[PET-MAD-S 1.6 (machine-learned potential)] Nb3Al2 (P4/mbm): B0 = 146 GPa